{"compound": "hydrogen-covered Si(001) with a (2×1) reconstruction", "system": "reaction Ga(CH3)3(g) + H* → Ga(CH3)2* + CH4(g) (exchange with a surface group; the two bonds swap partners) at a surface Si atom, in-plane supercell area of 2.36 nm²", "method": "r2SCAN+rVV10", "remark": "its k-points omit Γ, so the gap may be too wide", "lowest unoccupied level of the slab (after the step, with any gaseous product gone, relative to vacuum) [eV]": -3.27}
{"compound": "α-cristobalite SiO2(101) slab with 4.9 single Si–OH groups per square nanometer of surface", "system": "reaction O-SiHMe2* + H → O-SiHMe(CH2)* + H2 (hydrogen abstraction by a radical; following O-H* + SiH2Me2 → O-SiHMe2* + H2; the grafted Si is bonded to one O of the surface), in-plane supercell area of 1.63 nm²", "method": "HSE06-D3(BJ)//r2SCAN+rVV10", "lowest unoccupied level of the slab (after the step, with any gaseous product gone, relative to vacuum) [eV]": -2.97}
{"compound": "H-covered Ge(111) with one adatom bound to each topmost Ge", "system": "etch step (*Ge)GeHCl2 + HF(g) → *GeH + GeHCl2F(g) (HF breaking the last Ge-Ge back bond), simulation cell of 1.25 nm²", "method": "r2SCAN+rVV10", "remark": "its k-points omit Γ, so the gap may be too wide", "lowest unoccupied level of the slab (after the step, with any gaseous product gone, relative to vacuum) [eV]": -3.20}